HfCo6Ga5 [Cmmm], (010) surface, 12.2 Å film / r2SCAN meta-GGA / calculated E_gap: 0.00 eV
Y2AlCo2Ir [C2/m] / DFT-LDA (remark: doubtful: it includes the strain energy of another functional's geometry) / energy relative to the composition-weighted average of Y2AlCo3 and Y2AlIr3 in their R-3m forms: -21.73 meV atom⁻¹
rubidium lutetium fluoride Rb3LuF6 [C2/m] / r2SCAN+SOC (remark: doubtful: it includes the strain energy of another functional's geometry) / formation enthalpy: -3.54 eV atom⁻¹
RhAu8 intermetallic [I4/mmm], (110) slab, 12.1 Å film / r2SCAN meta-GGA / vacuum work function: 5.14 eV
TiMnIrSn intermetallic [F-43m], neutral point defect Sn(Mn), 32-atom cell, from the pure elements / MACE-MPA-0 (machine-learned potential) / ΔE_f: 2.26 eV
hafnium nitride Hf3N [P6322] / DFT-LDA / atomic volume: 16.5 A^3/atom
In3SbSe2 [I4/mmm], neutral point defect V(Sb), 30-atom cell / r2SCAN meta-GGA / average displacement of first-nearest-neighbor atoms away from the defect site: -0.072 Å / largest displacement of a host atom: 0.461 Å
Nb2TiVO8 [Cmmm], (100) surface, 9.9 Å film / HSE06 hybrid DFT / magnetic moment per atom: 0.25 μB per atom
MgLaNi2As2 [C2/m], Pb substituting for Mg, 1 in 4 / DFT (PBEsol) / density of electronic states g(E) within roughly 0.4 eV on either side of the Fermi level: 0.542 states/eV per atom
Sr4Ga3Ge [Pmm2], La substituting for Sr (next to 5 Ga and 2 Ge), 1 in 16 / r2SCAN+SOC / density of electronic states g(E) within roughly 0.4 eV on either side of the Fermi level: 0.626 states/eV per atom
Cs2Mn3Se4 [Ibam], neutral Mn interstitial, 36-atom cell / TM (remark: not the ground state) / total magnetization of the cell: 63 Bohr magnetons / largest single-site spin moment (m_max): 4.344 Bohr magnetons
In2SnTe [I-42d], Zn substituting for In, 1 in 16 / r2SCAN meta-GGA / unit-cell parameter a: 6.609 Å / c-axis length: 13.19 Å / mean dopant–neighbour distance over the 4 closest atoms: 2.686 Å / per-atom volume change ΔV/V_0: -2.105 %
MgLaPd4In2 intermetallic [R-3m], point defect Pb(Mg), 1 in 4 / r2SCAN meta-GGA / substitution energy: 1.56 eV
Ca2Pt2In intermetallic [C2/c], point defect Ni(Pt), 25% Ni / MS-PBEl / density of electronic states g(E) within roughly 0.4 eV on either side of the Fermi level: 0.414 states/eV per atom
potassium gold chloride K4AuCl3 [Pm-3m], point defect Se(Cl), 1 in 12 / r2SCAN meta-GGA / total magnetization of the cell: 1 Bohr magnetons / largest single-site spin moment (m_max): 0.753 Bohr magnetons
Ca2Pt4Ga3Al intermetallic [P-4m2] / HSE06 hybrid DFT / density of electronic states g(E) within roughly 0.4 eV on either side of the Fermi level: 0.343 states/eV per atom
calcium platinum gallium silicide CaPt2GaSi [P4/nmm], (100) slab, 8.3 Å film / r2SCAN meta-GGA / specific surface energy: 1.09 J/m²
LiNbO3-type ZnTiO3 [R3c], Ag substituting for Zn, 25% Ag / PBEsol+SOC / total magnetization of the cell: 0.993 Bohr magnetons / largest single-site spin moment (m_max): 0.377 Bohr magnetons / highest atom-resolved orbital moment m_L in absolute value: 0.110 Bohr magnetons
Hf3NbC2Si2 [P3m1] / DFT (PBEsol) / lowest ω_opt(Γ) (< 0 if imaginary): 72.40 cm⁻¹
MgCu2GeSe4 [I-42m] / PBEsol+D3 / calculated smallest valence-to-conduction band gap at the same k-point: 0.172 eV
Au5Ag4 intermetallic [I4/mmm], (100) slab, 17.3 Å film / PET-OMat-S (machine-learned potential) / specific surface energy: 0.91 J/m²
PbBrI(100) surface [Pnma], 8.7 Å film / HSE06 hybrid DFT / calculated smallest valence-to-conduction band gap at the same k-point: 3.439 eV
molybdenum manganese gallium carbide Mo3MnGa2C2 [P3m1] / PET-OMat-S (machine-learned potential) / formation enthalpy: -0.16 eV atom⁻¹
ScRh4 [C2/m], Lu substituting for Sc, 1 in 6 / DFT (PBEsol) / substitution energy: 0.41 eV
Cs2NiPdC4N4Br2 [I4/mmm] / LAK (remark: doubtful: it includes the strain energy of another functional's geometry) / formation enthalpy: -0.55 eV atom⁻¹
LaYAgZn intermetallic [F-43m], point defect Ni(Ag), 1 in 8 / HSE06 hybrid DFT / substitution energy: 0.14 eV
Sc2ZrAl6 intermetallic [P6/mmm], point defect Ti(Zr), 1 in 6 / HSE06 hybrid DFT / substitution energy: 0.73 eV
TaMo3S4Se4, P substituting for S (site 2 of 4) in a sheet, 1 in 12 / r2SCAN meta-GGA / substitution energy: 1.83 eV
Hf2Zn3Al3 [Pmmm] / r2SCAN meta-GGA / density of electronic states g(E) within roughly 0.4 eV on either side of the Fermi level: 0.262 states/eV per atom
FeNi9Zn2 intermetallic [P4/mmm] / r2SCAN meta-GGA / density of electronic states g(E) within roughly 0.4 eV on either side of the Fermi level: 0.727 states/eV per atom / spin polarization near the Fermi level: -52.51 % / largest single-site spin moment (m_max): 3.159 Bohr magnetons
Mo5Sn [Cmmm] / mBEEF / density of electronic states g(E) within roughly 0.4 eV on either side of the Fermi level: 0.817 states/eV per atom
Sr2Pt3AuGa4 intermetallic [C222], point defect Ge(Ga) (site 1 of 3), 1 in 12 / DFT (PBEsol) / density of electronic states g(E) within roughly 0.4 eV on either side of the Fermi level: 0.478 states/eV per atom